## Mg-Pt-Pd compound Mg2PtPd in No. 225, under uniaxial strain of +1% in the [111] direction
DFT (LDA) results
theoretical band gap: 0.00 eV